Our DFT code (LDA, charged gate) run on CH3|Si2|H at +0.7% strain with 8.5×10¹² electrons per cm² finished: Stark shift of the gap = -2 meV, gate voltage = 2.18 V, capacitance-equivalent thickness = 1.65 nm
VASP (PBE, rigid bands) run on Br|Si3|CN with 12.5×10¹² electrons per cm² finished: Stark shift of the gap = 21 meV, capacitance-equivalent thickness = 1.47 nm
Our DFT code (LDA, charged gate) run on H|Ge1Si1|H at +1% strain with 6×10¹² holes per cm² finished: Stark shift of the gap = 9 meV, gate voltage = -0.754 V, capacitance-equivalent thickness = 1.74 nm